DFT results

With r²SCAN, we obtain for InKAs₂O₇ [P1̄] a bulk elastic modulus of 38 GPa.

With r²SCAN, we obtain for the Ba-In compound Ba₇In₁₀ [R3̄m] a net magnetic moment μ of 0.03 Bohr magnetons per atom.